| Crystal | System | Method | Remark | ε(+2/+1) − E<sub>VBM</sub>, 4H-SiC [eV] |
|---|---|---|---|---|
| interstitial C near the interfaces of SiO<sub>2</sub> on 4H-SiC(0001) and (000-1) | 3.3 Å into the amorphous SiO2 from interface 1, the Si face, (0001), of 4H-SiC against SiO2, bonded to 1 O + 1 Si at charge +2, bonded to 1 O + 2 Si at charge -2 | r2SCAN | one site in one model; one charge is only metastable; includes a wider rearrangement of the stack; the same calculation in HSE06 missed its lab check | -0.12 |